Simulation summary

Formula & Functional & Relative energy (starting structure = 0) [eV] \\
\hline
Si: silicon with 1 F, 1 Sb and 1 Si added, structure 034a7c & PBEsol & 0.06 \\